Crystal  Case  Theory  Remark  ¹⁷O C_Q [MHz]  Quadrupolar asymmetry parameter ηQ
InGaZnO4 with an amorphous structure  O atom (bonded to 1 Ga and 2 Zn; to 2 Ga and 2 Zn without the defect; 1.91 Å from the defect) at an O vacancy (charge +2; the missing O was bonded to 1 In, 1 Ga and 2 Zn; nearest metals Zn at 1.9 Å, Ga at 2.1 Å, Zn at 2.5 Å, In at 3.0 Å and Ga at 3.1 Å)  r2SCAN meta-GGA  such values missed their lab check; a learned potential made the glass  5.56  0.59